Simulation summary

Compound	Symmetry	Case	Method	Remark	Result
hexagonal Al2CuInO4	P-6m2, #187	keeping the InCuGa2O4 lattice	GGA-PBE	without LO-TO splitting	highest-frequency Γ mode without LO–TO splitting 663 1/cm
Sn3SSe5	P3m1	-	PBE+D3(BJ)	-	hole effective mass (harmonic mean over directions) 0.576 m0